Simulation summary

Crystal; Symmetry; Case; Theory; Remark; Result
Sr3Bi2Se6; R-3m; +2.4% uniaxial strain along [1-100]; BEEF-vdW; -; calculated smallest direct gap 0.688 eV
Ba2CaSeO6; Fm-3m; -; r²SCAN; -; formation energy -2.43 eV/atom
Sc4PtNi2Sn; R-3m; -; vdW-DF-cx; -; formation energy -0.72 eV/atom
C4F6; R-3m; -; HSE06+D3(BJ); -; calculated band gap 7.66 eV
BaPb2Ta2O8; No. 160; -; LDA; -; hole mass (harmonic mean over directions) 0.992 m_e
Rb3KCu2P2; Pm; -; DD-PBE0; -; calculated band gap 2.03 eV
LaYO3; R-3; R-3 order with 56% unlike pairs; r²SCAN; -; formation energy -3.80 eV/atom
Zr3TaSb2As2; No. 187; -; HSE06; -; density of states within about 0.4 eV of the Fermi level 0.320 states/eV per atom
CBrN; P4/nmm; at 1.5 GPa; r²SCAN+D3(BJ); -; lowest optical phonon at the zone centre (negative if imaginary) 82.32 cm⁻¹
Fe7Si; No. 139; -; LDA; -; formation energy -0.20 eV/atom
Cu3NbTe4; No. 121; -; PET-OMAD-S (machine-learned potential); -; formation energy 0.00 eV/atom
MgCdHg4S6; No. 8; [100] axis strained by +1.6%, remaining dimensions unchanged; HSE06; -; "calculated smallest direct gap 1.334 eV; energy relative to the unstrained cell 1.619 meV/atom; uniaxial stress, positive in tension 1.334 GPa"
β-KrF2; -; at 2 GPa; HSE06+D3; -; electron effective mass 1.05 m_e
TiNb3Pd12; No. 164; -; SevenNet-0 (machine-learned potential); without LO-TO splitting; highest zone-center phonon 194 cm-1
C2H9N4O4As; No. 9; at 0.5 GPa; r²SCAN+D3(BJ); -; volume 8.8 Å³/atom
AgIn; No. 99; P4mm before relaxation; r²SCAN; doubtful; density of states within about 0.2 eV of the Fermi level 0.376 states/eV per atom
BaLaMnO4; No. 107; -; SCAN; -; magnetic moment 0.57 μB/atom
Mg2NiO3; No. 164; -; SevenNet-l3i5 (machine-learned potential); -; lowest optical phonon at the zone centre (negative if imaginary) 169.8 cm⁻¹
AmO2; Fm-3m; -; HSE06; doubtful; "density of states within about 0.2 eV of the Fermi level 0.461 states/eV per atom; spin polarisation near the Fermi level 100 %"
Lu2Ni3MnGe4; No. 115; -; r²SCAN; doubtful; formation energy -0.62 eV/atom
Ga2GeTe; Pmn21; -; r²SCAN; -; volume 26.7 Å³/atom
Y6ScInN8; No. 10; -; SCAN; doubtful: it includes the strain energy of another functional's geometry; formation energy -1.77 eV/atom
ordered Ge0.75Si0.25; No. 11; (001) in-plane biaxial strain of +1%; LDA; -; "energy relative to the unstrained cell 2.403 meV/atom; mean in-plane stress, positive in tension 1.796 GPa"
Ba3Hf2S7; I4/mmm; +2.4% shear strain between [110] and [001]; HSE06; -; calculated band gap 1.47 eV